DFT results

Calculations on Mo<sub>2</sub>S<sub>7</sub>SeW<sub>2</sub> [P3m1] (biaxially strained by -2% in the (0001) plane) with PBE+D3(BJ) yield a V/N of 17.0 Å³/atom.